Simulation summary

| Compound | Case | Method | Remark | Result |
|---|---|---|---|---|
| a free-standing (110) film of 8 cation layers cut from polar orthorhombic (Pca21) HfO2 | polar axis c, with 3 HF taken up on each face per 36 Å² cell | r²SCAN+rVV10 | not checked against measurements; sensitive to the arrangement of H; the k-mesh can miss a band edge | electron affinity from the bulk CBM, averaged over both surfaces 2.89 eV |
| slab model of the monoclinic Hf0.5Zr0.5O2 (001) surface (P21/c, free-standing, 6 cation layers) | Hf and Zr ordered on alternate planes, 1 peroxide-forming O added to each side of the 27 Å² slab cell | HSE06 on r²SCAN+rVV10 geometries | not checked against measurements; the k-mesh can miss a band edge | electron affinity (EA) from the bulk conduction band minimum, higher-vacuum-level face 3.20 eV; electron affinity from the bulk CBM at the surface with the lower vacuum level 2.86 eV |
| free-standing cubic (P-43m) ZrO2(111) slab with 5 cation layers | at -3% biaxial strain, bare, held to its symmetry | one-shot HSE06 on r²SCAN+rVV10 orbitals and geometries | not checked against measurements; keeps its phase only while its symmetry is held; the k-mesh can miss a band edge | electron affinity from the bulk CBM at the positive polar surface 2.21 eV; electron affinity χ of the negatively poled surface, referenced to the bulk conduction band minimum 2.71 eV |